Computed values

Within HSE06 on r2SCAN geometries, an O atom (bonded to 2 In and 1 Zn; 3.54 Å from the defect) at interstitial H (charge -1; as a hydroxyl; nearest metals Ga at 2.4 Å, Zn at 2.8 Å, In at 2.9 Å, Ga at 3.0 Å and Ga at 3.2 Å) in a-InGaZnO4 (low density, 5.24 g/cc) (remark: such values missed their lab check; a learned potential made the glass; it may ionize in a larger cell; metals trap two of the electrons, and in HSE06 such forms are almost never as stable as charge +1; includes a lasting rearrangement of the glass) is found to have a nuclear quadrupole coupling constant C_Q of ¹⁷O of 4.59 MHz.